With RPBE//r2SCAN+rVV10, we obtain for the reaction O-Sn(NMe2)2(OH)* + H2O → O-Sn(NMe2)(OH)2* + HNMe2 (co-reactant's ligand exchange; following O-H* + Sn(NMe2)4 → O-Sn(NMe2)3* + HNMe2 and then O-Sn(NMe2)3* + H2O → O-Sn(NMe2)2(OH)* + HNMe2; the grafted Sn is bonded to one O of the surface) on α-cristobalite SiO<sub>2</sub>(101) slab with 4.9 single Si–OH groups per square nanometer of surface (A<sub>cell</sub> = 1.63 nm²) (remark: r2SCAN+rVV10 missed its lab check on barriers) a barrier height ΔE‡ referenced to the adsorbed reactant state of 0.65 eV, a transition-state energy relative to the separated reactants of 0.21 eV, a reverse barrier from the adsorbed products of 1.07 eV and a maximum rise in energy from any state to a later one on the full reaction and desorption profile of 0.65 eV. With r2SCAN+rVV10, we obtain for the etch step *Al + *OH + HF(g) → *Al-F + H2O(g) (HF turning OH into H2O; once the site has reacted with 1 HF) on clean alpha-Al<sub>2</sub>O<sub>3</sub> (1-102) (A<sub>cell</sub> = 1.22 nm²) (remark: not checked against measurements; a lower path may exist) a ΔE‡ relative to the adsorbed reactants of 1.09 eV, a transition-state energy relative to the separated reactants of -0.45 eV and a reverse barrier from the adsorbed products of 0.23 eV. With rev-vdW-DF2 on r2SCAN+rVV10 geometries, we obtain for the reaction Si-O + HCl → Si-Cl + H-O of one molecule with one Si-O bond in SiOₓ glass (x = 1.5, simulated as Si<sub>44</sub>O<sub>66</sub>) (for the bond with the lowest-energy transition state found) (remark: barely checked against measurements; the glass is a bond-switching model; probably about 0.2 eV too low, to judge by coupled cluster on molecules) an activation energy relative to the molecule's lowest-energy state next to the bond of 0.57 eV. With RPBE//r2SCAN+rVV10, we obtain for the reaction O-H* + Ti(NEt2)4 → O-Ti(NEt2)3* + HNEt2 (first ligand exchange) on hydroxylated anatase TiO<sub>2</sub>(001) with 4.7 terminal OH/nm² (in-plane supercell area 1.28 nm²) (remark: r2SCAN+rVV10 missed its lab check on barriers; a barrierless path may exist; a higher saddle may lie on the way; a lower path may exist; crowded by its periodic images; no saddle was found) an E<sub>act</sub>, measured from the start of the reaction coordinate of -0.48 eV and a maximum uphill energy along the full pathway through desorption, from any state to any later one of 0.92 eV. With r2SCAN+rVV10, we obtain for the reaction AsH3(g) + CH3* → AsH2* + CH4(g) (exchange with a surface group; the molecule's H atom bonds to the surface group's C atom, and the rest of the molecule stays on the surface) at a surface Ga atom on GaSb (110) surface, otherwise clean (co-adsorbed H on an adjacent Sb, slab supercell with 1.58 nm² surface area per side) (remark: not checked against measurements) a forward reaction barrier from the adsorbed state of 1.08 eV, a transition-state energy relative to the separated reactants of 0.39 eV and a reverse barrier from the adsorbed products of 1.55 eV. Calculations on the etch step (*Ge)GeBr3 + HBr(g) → *GeH + GeBr4(g) (HBr breaking the last Ge-Ge back bond; once the site has reacted with 2 HBr) on (2×1)-reconstructed Ge(100) surface with each dimer atom capped by a single Br (A<sub>cell</sub> = 1.28 nm²) with r2SCAN+rVV10 (remark: this method missed its lab check on barriers; a barrierless path may exist; a higher saddle may lie on the way; includes the strain of a crowded layer; the saddle covers only a later part of the step) yield a ΔE‡ relative to the adsorbed reactants of 0.63 eV, a transition-state energy relative to the separated reactants of 0.44 eV and a largest forward energy span between any two states of the reaction profile, including desorption of 0.63 eV. Calculations on the etch step (*N)2(*NH)Ge(NH2) + HF(g) + H2O(g) → (*N)2(*NH)GeF + H2O(g) + NH3(g) (HF replacing NH2, with H2O as the proton's relay; Ge in place of the reacting Si atom) on (0001) face of beta-Si<sub>3</sub>N<sub>4</sub> carrying 6.0 NH<sub>2</sub> and 6.0 NH groups per square nanometer (A<sub>cell</sub> = 1.50 nm²) with HSE06-D3(BJ)//r2SCAN+rVV10 with a ωB97M-V cluster correction (remark: r2SCAN+rVV10 missed its lab check on barriers) yield a ΔE‡ relative to the adsorbed reactants of 0.95 eV. Calculations on the reaction CH3* + H* → CH4(g) (recombinative desorption) at the two atoms of one dimer (C-CH3 and C-H) on otherwise H-passivated diamond(001)-2×1 (in-plane supercell area 1.01 nm²) with HSE06-D3(BJ)//r2SCAN+rVV10 (remark: r2SCAN+rVV10 missed its lab check on barriers; a higher saddle may lie on the way; the saddle covers only part of the step) yield an activation energy of 4.17 eV and a reverse barrier from the adsorbed products of 1.18 eV. Calculations on the reaction O-Co(C5H5)* + H2O → O-Co(OH)* + CpH (co-reactant's ligand exchange; following O-H* + CoCp2 → O-Co(C5H5)* + CpH; the grafted Co is bonded to two O of the surface) on hydroxylated (-111) surface of monoclinic HfO<sub>2</sub>, bearing 2.3 terminal and 2.3 bridging OH groups per square nanometre (in-plane supercell area 1.31 nm²) with HSE06-D3(BJ)//r2SCAN+rVV10 (remark: r2SCAN+rVV10 missed its lab check on barriers; a spin crossing wasn't calculated; the barrier may be largely the molecule's release from another site) yield a forward reaction barrier from the adsorbed state of 1.34 eV, a transition-state energy relative to the separated reactants of 0.05 eV, a reverse barrier from the adsorbed products of 0.56 eV and a maximum uphill energy along the full pathway through desorption, from any state to any later one of 1.52 eV. With rev-vdW-DF2//r2SCAN+rVV10, we obtain for the reaction C2H5* + H* → C2H6(g) (recombinative desorption) at the two atoms of one dimer (Ga-C2H5 and As-H) on otherwise clean GaAs(001)-c(4×4)α (the dimer is the middle one of its block, 1.28 nm² cell) (remark: r2SCAN+rVV10 missed its lab check on barriers; the surface rearranged as it relaxed) an activation energy of 1.33 eV and a reverse barrier from the adsorbed products of 1.89 eV. Calculations on the etch step (*Si)3Si• + IF5(g) → (*Si)3SiF + IF4(g) (the dangling bond taking F from IF5) on (111)-oriented silicon in which every top surface atom carries one H atom (A<sub>cell</sub> = 1.15 nm²) with RPBE//r2SCAN+rVV10 (remark: r2SCAN+rVV10 missed its lab check on barriers; semilocal DFT tends to lower or remove radicals' barriers) yield a ΔE‡ relative to the adsorbed reactants of 0.02 eV and a transition-state energy relative to the separated reactants of -0.01 eV. Calculations on the etch step (*Br)(*P)GaBr2 → the surface without it + GaBr3(g) (GaBr3 leaving; once the site has reacted with 3 Br2) on clean GaP(110) (1.25 nm² slab cell) with RPBE//r2SCAN+rVV10 (remark: not checked against measurements; no saddle was found) yield an activation energy of -0.34 eV and an effective activation energy E<sub>a</sub>,eff (largest uphill climb from any state to a later one, desorption included) of 0.00 eV. With RPBE//r2SCAN+rVV10, we obtain for the etch step CH3Cl(g) → CH3 (on 1 S) + Cl (on 1 Zn) (CH3Cl breaking its C-Cl bond) on bare zinc-blende ZnS(110) (1.22 nm² slab cell) (remark: not checked against measurements) an intrinsic barrier from the adsorbed state of 1.12 eV, a transition-state energy relative to the separated reactants of 1.17 eV, a reverse barrier of 1.07 eV and an E<sub>a</sub>,overall (largest rise from any state to a later one) of 1.17 eV. Calculations on the reaction Hf-O + NH3 → Hf-NH2 + H-O of one molecule with one Hf-O bond in amorphous Hf2Si2O5N2 (at one 2.24 Å bond picked for a low transition state, with the attacked Hf bonded to 6 O, and the leaving O to 1 Si and 2 Hf at angles of 98° and 142° to the bond) with r2SCAN+rVV10 (remark: barely checked against measurements; a learned potential made the glass; other bonds change too; probably about 0.2 eV too low, to judge by coupled cluster on molecules; the search is unsure in glasses with a metal; includes the molecule's move from another atom, where it may react more easily) yield an activation energy relative to the molecule's lowest-energy state next to the bond of 0.31 eV. With ωB97M-V//r2SCAN+rVV10, we obtain for the reaction O-SnI3* + H2O → O-SnI2(OH)* + HI (co-reactant's ligand exchange; following O-H* + SnI4 → O-SnI3* + HI; the grafted Sn is bonded to two O of the surface; one surface proton has also moved) on hydroxylated wz-ZnO(0001) with 5.6 bridging OH per nm² (in-plane supercell area 1.08 nm²) (remark: r2SCAN+rVV10 missed its lab check on barriers; other bonds change too; the barrier may be largely the molecule's release from another site; the polar slab has an unscreened field; the saddle may be that of another motion) a forward reaction barrier from the adsorbed state of 2.88 eV, a transition-state energy relative to the separated reactants of 1.57 eV and a reverse barrier from the adsorbed products of 0.72 eV.